DFT results

triclinic Li₂SnI₄ (P-1, triclinic) (P-1-ordered) was studied in PET-OMAD-S+D3(BJ) (machine-learned potential), where its bulk modulus equals 22 GPa. Within MACE-MPA-0 (machine-learned potential), tetragonal NpSe₂ (P4/nmm, tetragonal) is found to have a lowest optical phonon at the zone centre (negative if imaginary) of 57.35 cm⁻¹.